Computed values

Zn<sub>2</sub>InAl<sub>3</sub>O<sub>8</sub> (R-3m), neutral Zn on the Al site (Zn<sub>Al</sub>), 28-atom cell / r2SCAN+D4 / total magnetization of the cell 1 μB / largest atomic spin magnetic moment 0.151 μB